Computed values

With r2SCAN meta-GGA, we obtain for tetragonal Hf-Nb-Pd compound Hf3NbPd2 in P4/mmm, tetragonal an average Bader charge of Hf of 1.20 e, an average Bader charge of Nb of -0.57 e and an average Bader charge of Pd of -1.52 e.
With r2SCAN+rVV10, we obtain for monoclinic CrKAs2OSe6 in C2, monoclinic an average Bader charge of K of 0.86 e, an average Bader charge of Cr of 1.27 e, an average Bader charge of As of 1.05 e, an average Bader charge of O of -1.17 e and an average Bader charge of Se of -0.51 e.
With r2SCAN meta-GGA, we obtain for monoclinic silver bismuth sulfide Ag5BiS6 in C2/m, monoclinic an average Bader charge of Ag of 0.54 e, an average Bader charge of Bi of 1.36 e and an average Bader charge of S of -0.68 e.
Calculations on tetragonal Sr-Pd-Cu-Ga compound Sr2Pd3CuGa4 in P-4m2, tetragonal with r2SCAN meta-GGA yield an average Bader charge of Sr of 1.41 e, an average Bader charge of Pd of -0.98 e, an average Bader charge of Cu of -0.36 e and an average Bader charge of Ga of 0.12 e.
Calculations on Ca5Cu3 in P4/mmm with r2SCAN meta-GGA yield an average Bader charge of Ca of 1.15 e and an average Bader charge of Cu of -1.92 e.
With r2SCAN meta-GGA, we obtain for tetragonal barium technetium oxide BaTcO4 in I41/a, tetragonal an average Bader charge of Ba of 1.69 e, an average Bader charge of Tc of 2.41 e and an average Bader charge of O of -1.02 e.
Calculations on hexagonal lanthanum zinc aluminum selenide La3ZnAlSe7 in P63, hexagonal with r2SCAN+rVV10 yield an average Bader charge of La of 1.88 e, an average Bader charge of Zn of 0.64 e, an average Bader charge of Al of 2.24 e and an average Bader charge of Se of -1.22 e.
With r2SCAN meta-GGA, we obtain for MgMn4Sn6 in I-42m an average Bader charge of Mg of 1.43 e, an average Bader charge of Mn of 0.10 e and an average Bader charge of Sn of -0.31 e.
With r2SCAN meta-GGA, we obtain for Na2MgThS4 in P2/m an average Bader charge of Na of 0.86 e, an average Bader charge of Mg of 1.71 e, an average Bader charge of Th of 2.36 e and an average Bader charge of S of -1.45 e.
Calculations on triclinic Ag2BaGeSeS3 in P1, triclinic with r2SCAN+rVV10 yield an average Bader charge of Ag of 0.36 e, an average Bader charge of Ba of 1.51 e, an average Bader charge of Ge of 1.34 e, an average Bader charge of Se of -0.79 e and an average Bader charge of S of -0.93 e.
With r2SCAN+rVV10, we obtain for C7H6BrN5 in P-1 an average Bader charge of C of 0.34 e, an average Bader charge of H of 0.11 e, an average Bader charge of N of -0.60 e and an average Bader charge of Br of -0.08 e.
With r2SCAN meta-GGA, we obtain for tetragonal rhodium palladium indium boride Rh2PdInB in P4/mmm, tetragonal an average Bader charge of Rh of -0.32 e, an average Bader charge of Pd of -0.26 e, an average Bader charge of In of 0.84 e and an average Bader charge of B of 0.06 e.
Calculations on Y2FeC4 in Ibam with r2SCAN meta-GGA yield an average Bader charge of Y of 1.90 e, an average Bader charge of Fe of 0.61 e and an average Bader charge of C of -1.10 e.
Calculations on Sr2CuZrSe5 in Cmc21 with r2SCAN+rVV10 yield an average Bader charge of Sr of 1.51 e, an average Bader charge of Cu of 0.40 e, an average Bader charge of Zr of 2.04 e and an average Bader charge of Se of -1.09 e.
Calculations on triclinic Fe-Co-Ni compound FeCo7Ni2 in P-1, triclinic with r2SCAN meta-GGA yield an average Bader charge of Fe of 0.34 e, an average Bader charge of Co of 0.01 e and an average Bader charge of Ni of -0.22 e.
With r2SCAN+U, we obtain for Sr4FeOsO8 in Cmmm an average Bader charge of Sr of 1.60 e, an average Bader charge of Fe of 1.91 e, an average Bader charge of Os of 2.29 e and an average Bader charge of O of -1.32 e.